According to PET-OMat-S (machine-learned potential), SnSi9 in I-4 has a bulk modulus of 80 GPa.
At the DFT-PBEsol level, CaCu5-type LaNi5 ((0001)-plane biaxial strain: -1.6%) shows a net magnetic moment of 0.23 μB per atom.
At the MACE-MPA-0+D3(BJ) (machine-learned potential) level, Ga2MnO4 in Fd-3m, cubic (ε_[110] = -3%, uniaxial) shows an energy relative to the unstrained cell of 5.191 meV/atom and a uniaxial stress, positive in tension of -5.029 GPa.
At the DFT-PBEsol level, CoNiPt2 in P3m1, trigonal (biaxially strained by +3% in the (0001) plane, cell otherwise fixed) shows a net magnetic moment of 0.83 μB per atom.
At the PET-OMat-S (machine-learned potential) level, GaInPSb in R3m, rhombohedral (remark: without LO-TO splitting) shows a highest zone-center phonon frequency of 315 cm⁻¹.
At the LAK level, Pb2S3Sn in Immm, orthorhombic ((001)-plane biaxial strain: +4.5%) shows an energy relative to the unstrained cell of 31.85 meV/atom and a mean in-plane stress, positive in tension of 3.920 GPa.
According to SevenNet-l3i5 (machine-learned potential), Ba3HfO9Ti2 in Pmm2, orthorhombic (remark: without LO-TO splitting) has a highest zone-center phonon frequency of 667 cm⁻¹.
At the DFT-PBEsol level, C4Ta3V in P2_1/m, monoclinic shows a formation energy of -0.61 eV per atom.
At the DFT (LDA) level, CrMoO6 in P4212 shows a formation energy of -1.94 eV per atom.
At the DFT-PBEsol level, Mg3CdZn2O6 in P3m1 (at 5 GPa) shows a mean electron effective mass of 0.31 electron masses.
At the LAK level, Cr3Si-type PtV3 (ε_[001] = +3%, uniaxial) shows a density of states within about 0.2 eV of the Fermi level of 1.208 states/eV per atom.
At the PBE0@PBE level, 2H-CSi in P6_3mc, hexagonal (biaxially strained by +1% in the (0001) plane, cell otherwise fixed) shows a calculated smallest direct gap of 5.563 eV. In experiments on unstrained CSi (3C, F-43m), the smallest direct gap is 5.8 eV (X5v-X1c critical point transition, assigned with band calculation, reflectivity).
According to hybrid DFT (HSE06), WHf5Cr2N8 in Cm (remark: not the ground state) has a net magnetic moment of 0.35 μB per atom.
At the DFT-PBEsol level, IrPtSi4Ti2 in Pm, monoclinic (under +2.25% shear between [010] and [100]) shows a mean distance to the nearest neighbour of 2.392 Å, a shortest distance from Ir to its first shell of neighbours of 2.396 Å and a longest distance from Ir to its first shell of neighbours of 2.606 Å.
According to DFT-PBE, Mo2Si8TaW in I-4m2, tetragonal ((001)-plane biaxial strain: +1%) has an energy relative to the unstrained cell of 3.690 meV/atom and a mean in-plane stress, positive in tension of 4.278 GPa.
At the revPBE level, GeMn3 in Pm-3m, cubic (lattice fixed to that of Ni3Ge) shows a net magnetic moment of 1.29 μB per atom. Experiment gives unstrained GeMn3 (D0_22, I4/mmm) a saturation moment per atom of 0.23 μB (298 K, composition Mn3.4Ge).